Calculated properties

- tetragonal AsNiRh in P4/nmm, (100) facet, 3.6 Å film: r2SCAN meta-GGA near-Fermi-level density of states (DOS, window half-width ≈ 0.2 eV) 0.757 states/eV per atom
- trigonal CMoTi in P3m1, (112̄0) facet, 6.0 Å film: DFT (PBE) near-Fermi-level density of states (DOS, window half-width ≈ 0.2 eV) 0.916 states/eV per atom